First-principles data

* Ge [Fd-3m], Li interstitial at the perfect screw (0°) dislocation, Burgers vector 1/2⟨110⟩, line along ⟨110⟩, core structure: glide set, reconstructed with a double period, one defect per 16.1 Å of line: r²SCAN distance from Li to its nearest atom (in the bulk, charge +1) 2.54 Å, Löwdin charge of Li (in the bulk, charge +1) 0.75 e